Calculated properties

Calculations on FeSe (P4/nmm) with r²SCAN yield a mass density of 5.02 g/cm³ and a cohesive energy of 4.01 eV atom⁻¹. Measurements on it find a density of 6.78 g/cm³ and a cohesive energy of 707 kJ/mol (heats of formation). With r²SCAN+rVV10, we obtain for NiCoTe3 (R-3m) a mass density of 7.60 g/cm³, a decomposition energy ΔEd (compound minus competing phases) of 45 meV atom⁻¹, a cohesive energy of 3.65 eV atom⁻¹ and a D(EF) of 0.57 per eV per atom. Calculations on CrNi2Ir (P4_2/mmc) with r²SCAN yield a mass density of 12.55 g/cm³, a decomposition energy ΔEd (compound minus competing phases) of 42 meV atom⁻¹, a cohesive energy of 5.06 eV atom⁻¹ and a D(EF) of 0.84 per eV per atom. Calculations on In3CrO6 (R-3) with r²SCAN+U yield a mass density of 6.68 g/cm³ and a decomposition energy ΔEd (compound minus competing phases) of 13 meV atom⁻¹.